Computed values

| Compound | Case | Functional | Remark | Mean bond distance of the stretching bonds [Å] |
|---|---|---|---|---|
| OH-terminated 4H-SiC(0001) (one OH per surface Si atom) | band of the O-H stretch of hydrogen-bonded OH bonded to Si (the 2nd highest in wavenumber of 3 such; one mode per cell) at the reacting site after the step O-H* + Hf(NMe2)4 → O-Hf(NMe2)3* + HNMe2, 1.0 nm² surface cell | rev-vdW-DF2 | an idealized termination; the product may have lower forms | 0.992 |